Calculated properties

Formula, Symmetry, Case, Theory, Migration barrier E_m for 3D Cl diffusion by the vacancy mechanism [eV]
CdTlCl₃, "Pnma, No. 62", "ion: Cl, by: vacancy, directions: 3", "r²SCAN+rVV10 (on a learned potential's structures, which DFT didn't relax again where its forces were small, with any size correction from that potential's own relaxations)", 0.32